First-principles data

r2SCAN+D3(BJ) predicts that C₂HgN₂Se₂ (P2₁/c) (uniaxial [010] strain of -3%) (remark: doubtful) has a hole conductivity effective mass (directional harmonic mean) of 1.163 m₀.

GGA-PBEsol predicts that Cs2ScAgH6 (Fm-3m) (remark: doubtful) has a hole conductivity effective mass (directional harmonic mean) of 0.966 m₀.

HSE predicts that ordered In₀.₅Sc₀.₅N (P3̄m1) (remark: doubtful) has a hole conductivity effective mass (directional harmonic mean) of 0.937 m₀.

GGA-PBEsol predicts that MgIn₂HfO₆ (R3̄) (uniaxial [11̄00] strain of -1%) (remark: doubtful) has a hole conductivity effective mass (directional harmonic mean) of 1.619 m₀.